Simulation summary

gas-phase reaction AlH2Br → AlH + HBr by RPBE//PBE0-D3(BJ) (remark: the same calculation in ωB97M-V missed its lab check on main-group barriers; the saddle lies below the separated products) -> activation enthalpy at 298 K (one step) 235.2 kJ/mol
Al + S dissociation channel of the isolated AlS molecule by B2GP-PLYP-D3(BJ)//ωB97X-D3(BJ) (remark: not checked against measurements) -> bond dissociation energy at 0 K 4.14 eV
gas-phase reaction [Al(iBu)3]2 → 2 Al(iBu)3 by a collision-limit estimate on ωB97M-V//PBE0-D3(BJ) (remark: not checked against measurements) -> log10 of an upper bound on the high-pressure rate constant in s⁻¹ (200 °C) 12.8
cubic indium(III) oxide, Cr-on-In substitution (Cr_In), 6-coordinate In site, mean In–O bond length 2.18 Å, spin-only moments 2 μB (charge +1) and 3 μB (charge 0), charge +1 in a higher-lying local minimum by r2SCAN + one-dimensional multiphonon theory with HSE06 coupling (remark: other routes probably dominate; depends on where the coupling is taken; such values missed their lab check badly, and real capture can be far faster) -> direct multiphonon capture cross-section at 300 K (electron capture at charge +1) 1.8e-16 cm²
wurtzite GaN doped with 16.7% Lu on the cation sites, (0001) film, biaxial strain ε = +3%, one quasi-random cation arrangement in a Ga40Lu8N48 cell by r2SCAN (remark: not checked against measurements) -> electromechanical coupling kt² 10.8 %
slab model of the antipolar orthorhombic Pbca HfO2 (100) surface (free-standing, 6 cation layers), 4 adsorbed H2O per face per 26 Å² surface unit cell, indices based on a 10.0 × 5.2 × 5.0 Å unit cell by r2SCAN+rVV10 (remark: not checked against measurements) -> energy relative to the bulk monoclinic (P21/c) phase and free H2O at 0 K -249.8 meV per cation, energy of the crystal that it was cut from relative to the bulk monoclinic (P21/c) phase 24.0 meV per cation
Cl substituting for Co at the Σ11 (113)[1-10] symmetric tilt grain boundary in fluorite CoSi2, one solute atom per 0.94 nm² by r2SCAN (remark: not checked against measurements; the solute relaxes over 1 Å off that site) -> segregation energy from a substitutional site in bulk CoSi2 (negative if bound) (most stable site) -0.91 eV
clean W(110), MoCl5 adsorbed on a full inhibitor layer of acetic acid (bound by AcOH → C2H3O2* + ½ H2; 7.4 per nm²), surface cell area 1.48 nm² by transition-state theory on optB88-vdW//r2SCAN+rVV10 (remark: not checked against measurements; each molecule is taken to wait as the bound ion; the adsorbed precursor is ionized, so this holds only at about one per cell; with estimated vibrations) -> Arrhenius activation energy of molecular desorption (400 °C) 1.53 eV, log10 of the rate constant of molecular desorption in s⁻¹ (250 °C) 2.0, log10 of the rate constant of molecular desorption in s⁻¹ (400 °C) 5.4, log10 of the rate constant of molecular desorption in s⁻¹ (550 °C) 7.4
Cu (copper) in Fm-3m, Ta substituting for Cu at the unstable stacking fault for 1/2[1-10] slip on (110) by RPBE on r2SCAN geometries (remark: not checked against measurements; the reference site may not be converged) -> segregation energy (on the site nearest the fault plane, negative if bound) 0.058 eV, segregation energy (on the lowest site near the fault, negative if bound) -0.133 eV
the reaction Ta(NH)Br4* → Ta(NH)Br3* + Br* on N-terminated ε-TaN(10-11) by rev-vdW-DF2 (remark: this method puts whole depositions too far uphill) -> reaction energy (each species adsorbed separately) -1.14 eV
zinc-blende GaAs in F-43m, interstitial H, charge 0, spin 1/2, about C3v symmetry by r2SCAN on HSE06 geometries (remark: this charge is never the stable one) -> net spin on all the As atoms 0.56 electrons, net spin on all the Ga atoms 0.30 electrons, net spin on all the H atoms 0.14 electrons
O vacancy with added H near the amorphous HfO2/amorphous InGa3Zn2O8 interface, d_int = 0.7 Å (in a-InGa3Zn2O8, from interface #2) by HISS (remark: one site in one model; not checked against measurements) -> binding energy (positive if bound) relative to a free H atom (charge +1 before and after) 3.38 eV
gaseous IrOCl4, name: tetrachlorooxoiridium by ωB97M-V without VV10//ωB97X-D3(BJ) (remark: not checked against measurements) -> mean static electronic polarizability 16.1 Å³
atomic Cl adsorbed on Si-terminated MnP-type RhSi(011) (axes b < a < c) by optB88-vdW//rev-vdW-DF2 (remark: the same calculation in rev-vdW-DF2 missed its lab check) -> adsorption energy (negative if bound) -3.63 eV, formation energy (against HCl(g) and H2(g)) -1.43 eV
B-Ta2O5 in C2/c, In on Ta's site by r2SCAN -> unpaired electrons (charge 0) 0.0, unpaired electrons (charge -1) 1, unpaired electrons (charge -2) 0.0
Mo(110) with 3.6×10¹⁴ cm⁻² F adsorbed on the terrace, etch step *MoO2 + *F → MoO2F(g) (the Mo is an adatom, and takes F from the terrace), 1.12 nm² supercell by transition-state theory on rev-vdW-DF2//r2SCAN+rVV10 (remark: not checked against measurements; a higher saddle may lie on the way; the products lie above the transition state) -> log10 of the rate constant of crossing the barrier in s⁻¹ (25 °C) -4.3, log10 of the rate constant of crossing the barrier in s⁻¹ (250 °C) 3.1, log10 of the rate constant of crossing the barrier in s⁻¹ (600 °C) 7.0
alpha-Al2O3 in R-3c, Be on Al's site by r2SCAN with HSE06 band edges + a polaron self-interaction correction (remark: this method missed its lab check on levels) -> zero phonon line (electron capture at charge 0) 5.99 eV, relaxation energy (electron capture at charge 0) 1.43 eV, mean phonon energy (electron capture at charge 0) 79 meV, lower bound on the Huang Rhys factor (electron capture at charge 0) 18.0, classical barrier to nonradiative capture (electron capture at charge 0) 3.62 eV, emission width at 300 K (electron capture at charge 0) 0.83 eV
amorphous InGaZnO4 of low density (4.75 g/cm³), Zn atom (bonded to 4 O at 1.87 to 2.10 Å), defect-free, quenched sample 2 by r2SCAN with semicore states (remark: such values missed their lab check; a learned potential made the glass) -> quadrupole coupling C_Q of ⁶⁷Zn 18.6 MHz
isolated neutral Cs–Ta atom pair, state: lowest found, energy reference: free atoms by scalar-relativistic r2SCAN (remark: not checked against measurements) -> interaction energy (0.4 Å apart) 8527.8 eV, interaction energy (0.45 Å apart) 5892.6 eV, interaction energy (0.5 Å apart) 4211.0 eV, interaction energy (0.6 Å apart) 2309.2 eV, interaction energy (0.7 Å apart) 1325.0 eV, interaction energy (0.8 Å apart) 787.8 eV
otherwise H-terminated Si(001)-2×1, loss peak (mostly the Ge-H stretch of GeH bonded to three Si) in the infrared difference spectrum (after less before, reacting groups only, field normal to the surface, 20 cm-1 line width) of the step I* + H* → HI(g) (at facing atoms of two dimer rows (Si-I and Ge-H)), 2.4 nm² surface cell by r2SCAN+rVV10 (remark: the product may have lower forms) -> harmonic wavenumber 2085 cm-1
SiO2 on the {0001} faces of 4H-SiC, O atom (bonded to 2 Si at 1.61 to 1.62 Å with an angle of 165°; 2.9 Å from the defect's centre; 2.5 Å into the amorphous SiO2 from the interface at the Si face (0001) of 4H-SiC) at a Si dangling bond (backed by three C) with added F (charge 0; 0.1 Å into the 4H-SiC from the interface at the Si face (0001) of 4H-SiC) in a stack by HSE06 ΔSCF (remark: atoms' shifts narrowly missed their lab check; one small model of the interface) -> core-level O 1s binding-energy shift (relative to the same atom without the defect) -0.18 eV
isolated neutral Br–Xe atom pair, most stable electronic state found by scalar-relativistic r2SCAN -> energy of the next electron configuration found above the lowest (1.1 Å apart) 0.56 eV, energy of the next electron configuration found above the lowest (1.2 Å apart) 0.08 eV, energy of the next electron configuration found above the lowest (1.3 Å apart) 0.40 eV, energy of the next electron configuration found above the lowest (1.4 Å apart) 0.82 eV, energy of the next electron configuration found above the lowest (3 Å apart) 0.78 eV
oxygen vacancy in amorphous indium–gallium oxide (In:Ga atomic ratio 2:1), Fermi energy at EC, chemical potential set by ½O2 by r2SCAN (remark: a learned potential made the glass; not checked against measurements) -> standard deviation over sites of the formation energy (charge +2) 0.61 eV
Ni(CO)4* → Ni(CO)3* + CO* on Al/Ni-terminated NiAl(110) with 22.4 Ni/nm² preadsorbed, supercell area of 0.94 nm² by harmonic transition-state theory on RPBE//rev-vdW-DF2 (remark: may be too fast, as any rise to the separated fragments isn't counted) -> log10 of the reaction probability per collision from the gas (300 °C) 0.0
layered hexagonal (held flat) AlN with Zn on 8.33% of the cation sites and Hf on 8.33% of the cation sites, stress-free, one quasi-random Al40Zn4Hf4N48 cell by r2SCAN+rVV10 (remark: not checked against measurements) -> energy relative to the wurtzite phase 185.8 meV per formula unit
clean Ru(0001), band of the bend of CH bonded to two C and Ru (mixed with the bend of NH bonded to C and Ru; the 3rd highest in wavenumber of 7 such; one mode per cell) at the reacting site after the step aniline → NHPh* + H* (aniline dissociates at a bond to H), 1.0 nm² surface cell by r2SCAN+rVV10 (remark: not checked against measurements; the product may have lower forms) -> infrared intensity (per cell, field normal to the surface) 0.2 km/mol
otherwise hydrogen-covered GaP(001)-(2×2) surface, reaction CH3* → CH3(g) (desorption of a radical) at a surface P atom, one H on each dimer, a neighbouring P bears H, 1.18 nm² cell by RPBE//r2SCAN+rVV10 (remark: not checked against measurements) -> desorption energy 2.83 eV
H2S adsorbed on α-cristobalite SiO2(101) with 4.9 Cl per nm², molecularly adsorbed at 0.61 per nm² by RPA+rSE@PBEsol//r2SCAN+rVV10 (remark: not checked against measurements) -> adsorption energy (negative if bound) -0.21 eV
WCl5/TiN(100), clean surface, molecularly adsorbed at 0.86 per nm² by r2SCAN+rVV10 -> deformation energy of the surface 1.24 eV, deformation energy of the adsorbate 2.31 eV, interaction energy of the deformed adsorbate and surface -9.37 eV, nonlocal dispersion term of the adsorption energy -0.78 eV, zero-point energy change on adsorption 0.04 eV, highest harmonic wavenumber of the adsorbate 349 cm-1
bare monoclinic WO3(001), ordered monolayer of the phosphonic acid C8H19O3P (R-PO(OH)2 → RPO3H* + H*, R = octyl, H* on a surface anion), 3.69 molecules per nm², 2 per cell by rev-vdW-DF2 (remark: this kind of calculation missed its lab check; protons moved, so the layer isn't quite the equation's product) -> monolayer thickness (from the uncoated surface's top atom to the molecules', not counting H) 8.5 Å
surface-bound Al(N(CH3)2)Cl2 on the (110) facet of gamma-phase TiAl terminated by aluminum atoms by rev-vdW-DF2 (remark: this method missed its lab check) -> adsorption energy (negative if bound) -2.45 eV, formation energy (against Al(s), CH4(g), NH3(g), HCl(g) and H2(g)) -2.99 eV
Pd3TlH in Pm-3m, structure optimized with r2SCAN by r2SCAN -> mean Fermi velocity 7.33 ×10⁵ m/s